lithium superoxide (P2₁/c) was studied in r2SCAN, where its O 2p PDOS at E_F (states/eV/O atom) equals 0.12.
CaZn11Ga (C2/m) was studied in r2SCAN, where its Ca 3d PDOS at E_F (states/eV/Ca atom) equals 0.41, its Zn 3d PDOS at E_F (states/eV/Zn atom) equals 0.006, its Ga 4s PDOS at E_F (states/eV/Ga atom) equals 0.034 and its Ga 4p PDOS at E_F (states/eV/Ga atom) equals 0.24.
Within r2SCAN, CaY₅ (P6̄2m) is found to have a Ca 3d PDOS at E_F (states/eV/Ca atom) of 0.24 and an Y 4d PDOS at E_F (states/eV/Y atom) of 0.64.
Ca₂CuAu (Amm2) was studied in r2SCAN, where its Ca 3d PDOS at E_F (states/eV/Ca atom) equals 0.51, its Cu 3d PDOS at E_F (states/eV/Cu atom) equals 0.059 and its Au 5d PDOS at E_F (states/eV/Au atom) equals 0.046.
Ge₅SeS₄ (C2/m) was studied in r2SCAN, where its Ge 4s PDOS at E_F (states/eV/Ge atom) equals 0.00, its Ge 4p PDOS at E_F (states/eV/Ge atom) equals 0.003, its Se 4p PDOS at E_F (states/eV/Se atom) equals 0.00 and its S 3p PDOS at E_F (states/eV/S atom) equals 0.00.
Within r2SCAN, L21 PrCu₂In is found to have a Pr 5d PDOS at E_F (states/eV/Pr atom) of 0.57, a Cu 3d PDOS at E_F (states/eV/Cu atom) of 0.085, an In 5s PDOS at E_F (states/eV/In atom) of 0.011 and an In 5p PDOS at E_F (states/eV/In atom) of 0.40.
V₄ReRu (P4/mmm) was studied in r2SCAN, where its V 3d PDOS at E_F (states/eV/V atom) equals 0.60, its Re 5d PDOS at E_F (states/eV/Re atom) equals 0.21 and its Ru 4d PDOS at E_F (states/eV/Ru atom) equals 0.28.
Within r2SCAN, La3Rh4Sn4 (Immm) is found to have a La 5d PDOS at E_F (states/eV/La atom) of 0.50, a La 4f PDOS at E_F (states/eV/La atom) of 0.060, a Rh 4d PDOS at E_F (states/eV/Rh atom) of 0.28, a Sn 5s PDOS at E_F (states/eV/Sn atom) of 0.030 and a Sn 5p PDOS at E_F (states/eV/Sn atom) of 0.30.